ωB97X-D3(BJ) predicts that the gas-phase reaction HfCl4 + SiF(OSiH3)3 → HfCl3F + SiCl(OSiH3)3 (second reactant: a molecular model of a fluoride; surface modeled: silica) has a Hf-F bond length in the first product (bond formed by the reaction) of 1.89 angstrom, a Mayer bond index for the Hf-F bond formed in the first product of 1.05, a charge on Hf in the first product from Hirshfeld population analysis of 0.76 e, a length of the new silicon–chlorine bond in the second reaction product of 2.06 angstrom, a Mayer's bond order for the new silicon-chlorine bond in the second-listed product of 1.12 and a partial atomic charge (Hirshfeld) of the reaction-center Si in product 2 of 0.57 e.